Calculated properties

crystal	system	theory	remark	aluminum 2p3/2 core-electron binding energy shift (ΔCEBE) from the same level in the substrate [eV]
hydroxylated α-Al$_2$O$_3$(0001) slab carrying 15.3 bridging OH groups per square nanometer of surface	Al atom (in AlCl2; bonded to 2 Cl, and to 3 O of the surface) of the adsorbed product of the step O-H* + AlCl3 → O-AlCl2* + HCl, coverage 0.73 per nm²	HSE06 ΔSCF on r²SCAN+rVV10 geometries	its lab check passed, but had no case like this; the product may have lower forms	1.20